1. monoclinic SiSeS (space group No. 12): r²SCAN+rVV10 formation energy per atom -0.61 eV atom⁻¹
2. orthorhombic La$_{6}$ZnSi$_{2}$ (space group No. 71): DFT-r2SCAN formation energy per atom -0.45 eV atom⁻¹
3. cubic V$_{2}$Si$_{2}$O$_{7}$ (space group No. 227): DFT-r2SCAN formation energy per atom -2.77 eV atom⁻¹
4. SmScO3 (space group Pnma): DFT-r2SCAN formation energy per atom -3.83 eV atom⁻¹
5. orthorhombic HfZr$_{2}$N$_{4}$ (space group No. 62): r²SCAN+rVV10 formation energy per atom -1.91 eV atom⁻¹
6. orthorhombic Mg$_{3}$TcN$_{4}$ (space group No. 31): DFT-r2SCAN formation energy per atom -0.72 eV atom⁻¹
7. Co2Al2Ge (space group P-3m1): DFT-r2SCAN formation energy per atom -0.31 eV atom⁻¹
8. orthorhombic Li$_{2}$GeO$_{3}$ (space group No. 36): HSEsol formation energy per atom -2.09 eV atom⁻¹
9. melilite-type Sr$_{2}$ZnGe$_{2}$O$_{7}$: DFT-HSE06 formation energy per atom -2.27 eV atom⁻¹
10. tetragonal La$_{4}$Al$_{3}$O$_{10}$ (space group No. 139): DFT-r2SCAN formation energy per atom -3.52 eV atom⁻¹
11. orthorhombic MnGe$_{2}$Se$_{4}$ (space group No. 62): DFT-r2SCAN formation energy per atom -0.43 eV atom⁻¹
12. rhombohedral TlGdSe$_{2}$ (space group No. 166): DFT-r2SCAN formation energy per atom -1.58 eV atom⁻¹
13. tetragonal Na$_{2}$ZnGeSe$_{4}$ (space group No. 82): DFT-r2SCAN formation energy per atom -0.88 eV atom⁻¹
14. triclinic Rb$_{2}$Li$_{2}$GeO$_{4}$ (space group No. 2): r²SCAN+rVV10 formation energy per atom -2.03 eV atom⁻¹
15. cubic TiV$_{3}$N$_{4}$ (space group No. 221): DFT-r2SCAN formation energy per atom -1.43 eV atom⁻¹
16. hexagonal Zr$_{6}$MnTe$_{2}$ (space group No. 189): DFT-r2SCAN formation energy per atom -0.55 eV atom⁻¹
17. Sc4Pt2In5 (space group P2/m): DFT-r2SCAN formation energy per atom -0.80 eV atom⁻¹
18. orthorhombic RbY(SeO$_{3}$)$_{2}$ (space group No. 62): DFT-r2SCAN formation energy per atom -1.94 eV atom⁻¹
19. L13 Pt$_{3}$Cu: DFT-r2SCAN formation energy per atom -0.14 eV atom⁻¹
20. CsSbO3 (space group Fd-3m): r²SCAN+rVV10 formation energy per atom -1.67 eV atom⁻¹
21. tetragonal Ti$_{2}$Be$_{2}$Ga (space group No. 127): DFT-r2SCAN formation energy per atom -0.36 eV atom⁻¹
22. orthorhombic SrAl$_{2}$SiO$_{3}$N$_{2}$ (space group No. 19): DFT-HSE06 formation energy per atom -2.41 eV atom⁻¹
23. triclinic Li$_{3}$Ni$_{5}$O$_{10}$ (space group No. 1): r²SCANh formation energy per atom -1.39 eV atom⁻¹
24. ullmannite-type PdSbS: DFT-PBEsol formation energy per atom -0.46 eV atom⁻¹
25. SrCdGa4O8 (space group Imm2): DFT-r2SCAN formation energy per atom -2.12 eV atom⁻¹
26. dolomite-type SrSn(BO3)2 (space group R-3): r²SCANh formation energy per atom -2.64 eV atom⁻¹
27. trigonal Pd$_{2}$Au$_{7}$ (space group No. 162): DFT-r2SCAN formation energy per atom -0.06 eV atom⁻¹
28. Th3Ru2Al4 (space group P-62m): DFT-r2SCAN formation energy per atom -0.53 eV atom⁻¹
29. CaEr2Fe4Ge4 (space group Immm): DFT-r2SCAN formation energy per atom -0.47 eV atom⁻¹
30. tetragonal FeSe (space group No. 129), non-spin-polarized: r²SCAN+rVV10 formation energy per atom -0.02 eV atom⁻¹ [experiment: FeSe (P4/nmm): formation enthalpy -75.3 kJ/mol (298 K)]
31. tetragonal Ba$_{4}$Zr$_{3}$TiO$_{12}$ (space group No. 123): DFT-r2SCAN formation energy per atom -3.54 eV atom⁻¹
32. orthorhombic Li$_{2}$HgSiO$_{4}$ (space group No. 31): DFT-HSE06 formation energy per atom -2.04 eV atom⁻¹